Simulation summary

crystal & symmetry & case & functional & remark & result \\
\hline
monoclinic HfO2 & - & C(O)-La(Hf) complex, minimum-energy configuration at every charge state & hybrid DFT (HSE06) & not checked against measurements & defect relaxation volume for q = 0 18.8 Å3 \\
alpha-Al2O3 & #167 & Cl(O)-N(O) complex, minimum-energy configuration at every charge state & hybrid DFT (HSE06) & not checked against measurements & Ω_rel for q = +2 with E_F at the valence-band maximum 14.5 Å3; ΔV_rel (q = +2, E_F = E_C) 30.9 Å3; formation energy shift per percent of tensile biaxial (001) strain, q = +2, at E_F = E_V -241 meV/%; strain derivative of the defect formation energy for uniaxial stress along [100] (tensile strain positive), charge state +2, E_F at the VBM, minimum over defect orientations -112 meV/%; max. dE_f/dε over orientations (uniaxial stress ∥ [100], tensile ε > 0, q = +2, E_F = E_VBM) -53 meV/% \\
aluminum nitride AlN & - & Ti(Al)-Y(Al) complex, minimum-energy configuration at every charge state & DD-r2SCAN & not checked against measurements & Ω_rel for q = +1 with E_F at the valence-band maximum 15.1 Å3; ΔV_rel (q = +1, E_F = E_C) 22.1 Å3; formation energy shift per percent of tensile biaxial (001) strain, q = +1, at E_F = E_V -296 meV/%; strain derivative of the defect formation energy for uniaxial stress along [100] (tensile strain positive), charge state +1, E_F at the VBM, minimum over defect orientations -108 meV/%; max. dE_f/dε over orientations (uniaxial stress ∥ [100], tensile ε > 0, q = +1, E_F = E_VBM) -99 meV/% \\
Si & - & Se(Si)-Te(Si) complex, minimum-energy configuration at every charge state & DFT (r2SCAN) & - & Ω_rel for q = +2 with E_F at the valence-band maximum 19.0 Å3; ΔV_rel (q = +2, E_F = E_C) 13.4 Å3; formation energy shift per percent of tensile biaxial (001) strain, q = +2, at E_F = E_V -146 meV/%; strain derivative of the defect formation energy for uniaxial stress along [110] (tensile strain positive), charge state +2, E_F at the VBM, minimum over defect orientations -106 meV/%; max. dE_f/dε over orientations (uniaxial stress ∥ [110], tensile ε > 0, q = +2, E_F = E_VBM) -30 meV/% \\